LAK on r2SCAN geometries gives an O atom (bonded to 2 In, 1 Ga and 1 Zn; 3.55 Å from the defect) at an O vacancy holding one H (charge +1; as H on metal; the missing O was bonded to 1 In and 3 Ga; nearest metals Ga at 2.0 Å, Ga at 2.3 Å, Ga at 2.4 Å, In at 2.5 Å and Ga at 3.7 Å) in InGaZnO₄ with an amorphous structure (remark: such values missed their lab check; a learned potential made the glass) a quadrupole coupling C_Q of ¹⁷O of -2.87 MHz. HSE06 ΔSCF on r2SCAN+rVV10 geometries predicts that a surface O atom (bonded to Si, and to Ga of the adsorbate; 0.8 Å below the adsorbate-free surface's top heavy atom) beside reacted GaEt3 (split into C4H10Ga (on O) and C2H5 (on Si)) on surface of dried amorphous SiO₂, with exposed Si atoms under strain and 1.4 free OH per square nanometre (surface concentration Γ = 0.69 nm⁻²) (remark: its lab check passed, but had no case like this; one small patch, and a learned potential made the glass; the surface is metastable, as it has a lower form; other products may be lower) has a core-level O 1s binding energy (from the vacuum level of the adsorbate-free surface, calibrated to one measured line) of 536.41 eV and a core-level O 1s binding-energy shift (relative to the substrate's own line) of -1.75 eV. RPBE//r2SCAN+rVV10 gives hydroxylated monoclinic HfO₂(001) with a bridging OH coverage of 7.6 per nm², in which 0.9 OH per nm² have been replaced by F (in-plane supercell area: 1.05 nm2) a shift of the vacuum level from the unmodified surface (against the potential deep in the slab) of 0.15 eV. rev-vdW-DF2 predicts that the reaction Mo(CH2CHCH2)Cp(CO)* → MoCp(CO)* + CH2CHCH2* on Mo(111) (remark: this method puts whole depositions too far uphill) has a reaction energy (each species adsorbed separately) of -0.19 eV.